First-principles data

Compound; Space group; Case; Functional; Remark; Result
single gas-phase pair of neutral Ti and Kr atoms; -; lowest-energy electronic state found; scalar-relativistic r2SCAN; -; energy of the next electron configuration found above the lowest at 3 Å separation 0.09 eV
fluorine interstitial in low-density a-InGaZnO4 with a density of 5.53 g cm⁻³; -; fluoride site at q = -1, bond lengths F–Ga 2.04 Å and F–In 2.31 Å, EF at the CBM, referenced to ½F2; HSE06 (relaxed in HSE06); "a learned potential made the glass; not checked against measurements; one site in one model"; E_f (q = -1) -3.06 eV
O-site F dopant in amorphous InGaZnO (In/Ga/Zn = 5/1/6); -; O site coordinated by one Ga (1.90 Å), two Zn (1.97, 2.12 Å) and one In (2.11 Å) in the pristine host, Fermi level at CBM, relative to ½F2 and ½O2; DD-PBE0; "a learned potential made the glass; not checked against measurements; one site in one model"; E_f (q = +1) -0.98 eV
amorphous AlN; -; reaction Al-N + H2 → Al-H + H-N of one molecule with one Al-N bond, at one 1.79 Å bond picked for a low product, with the attacked Al bonded to 4 N, and the leaving N to 3 Al at angles of 107° and 136° to the bond; r2SCAN+rVV10; "a learned potential made the glass; other bonds change too; the attacked bond doesn't fully break"; ZPVE contribution to the reaction energy ΔEr (w.r.t. the gas-phase reactant and guest-free glass) 0.27 eV
bare TiN(100) vs. amorphous SiO2 (4.1 OH nm⁻²); -; "initial uptake of ZrCl4 after the inhibitor (dimethylamino)trimethylsilane (100 Pa; a full layer wherever it stays), precursor partial pressure 10 Pa"; transition-state theory on r2SCAN+rVV10 (no better than guessing on published processes); "this method missed its lab check on sticking probabilities; first steps on ideal surfaces, not a film's selectivity; one patch of a glass that a learned potential made; the slab has a lower form; this approach missed its lab check on selectivity; uptake on SiO2 may be too high; uptake on TiN(100) may be too high"; "decimal log of the ratio of uptake rates on TiN(100) and on SiO2 at 150 °C 12.6; decimal log of the ratio of uptake rates on TiN(100) and on SiO2 at 250 °C 11.2"
NO adlayer on Si-terminated Mo3Si(110); -; supercell area of 1.35 nm²; RPBE//rev-vdW-DF2; not checked against measurements; "average adsorption energy per adsorbate at a coverage of 0.7 nm⁻² (negative if bound) -1.86 eV; average adsorption energy per adsorbate at a coverage of 3.0 nm⁻² (negative if bound) -1.83 eV; average adsorption energy per adsorbate at a coverage of 5.9 nm⁻² (negative if bound) -1.78 eV; average adsorption energy per adsorbate at a coverage of 8.9 nm⁻² (negative if bound) -1.50 eV"
the gas-phase dissociation BCl2(NSi2H6) → BCl(NSi2H6) + Cl; -; -; r2SCAN-D4//ωB97X-D3(BJ); not checked against measurements; ΔE_diss(0 K) 4.97 eV
bixbyite In2O3; Ia-3, cubic; N_O-Si_In complex, charge 0, C1 symmetry, local vibrational mode: the highest of 7 found about its light atoms, shared by the defect's Si and N; RPBE at r2SCAN's lattice; "its lab check passed, but had no case like this; the structure may be metastable in r2SCAN"; harmonic wavenumber ν̃ 869 cm^-1
bare amorphous HfO2 surface; -; "etch step *Hf + *OH + HCl(g) → *Hf-Cl + H2O(g) (HCl turning OH into H2O; once the site has reacted with 1 HCl), 1.19 nm² supercell"; rev-vdW-DF2//r2SCAN+rVV10; "not checked against measurements; one patch of a glass that a learned potential made"; "E_ads before reaction (negative = bound) -0.38 eV; reaction energy ΔE = E(separated products) − E(separated reactants) 0.17 eV; final-state energy before desorption, relative to the separated reactants -0.13 eV; product desorption energy 0.30 eV"
β-Ga2O3; C2/m; Si on Ga's site next to a vacancy of Ga, charge -1, spin 1/2, on the Ga site with 4 O at a mean 1.84 Å and the Ga site with 4 O at a mean 1.84 Å, about Cs symmetry, nucleus: Ga with 4 O at 1.84 Å, 4.24 Å from the atom with the most spin; PBEsol on HSE06 geometries; this charge is never the stable one; "e²qQ/h for ⁶⁹Ga 17.5 MHz; spin density integrated over the atom's Voronoi cell 0.003 electrons"
bond-breaking step that turns adsorbed CH3C(CH3)CH3 into adsorbed CH3C(CH2)CH3 plus hydrogen adatom on N/Ti-terminated TiN(100); -; -; harmonic transition-state theory on r2SCAN+rVV10//rev-vdW-DF2; "the same calculation in rev-vdW-DF2 missed its lab check on barriers; a much lower path may exist"; "log10 k_fwd (s⁻¹) at 200 °C -0.9; log10 k_fwd (s⁻¹) at 300 °C 1.8; log10 k_fwd (s⁻¹) at 400 °C 3.7; log10(k_rev/s⁻¹) at 300 °C, per site at unit coverages 5.3"
Ir(111), with a quarter layer of O in fcc hollows (2×2); -; "F atom (bonded to Ir of the surface; F-surface Ir 2.00 Å; one of 2 alike) of reacted NF3 (split into NO (with O from the slab, with no bond to the surface) and 3 × F (on Ir)), coverage 0.98 per nm²"; PBEsol ΔSCF on r2SCAN+rVV10 geometries; "not checked against measurements; other products may be lower"; F 1s core-level shift (CLS) from F bound to N in gas-phase NF3 after conversion to the vacuum scale by adding the adsorbate-free surface's work function -6.52 eV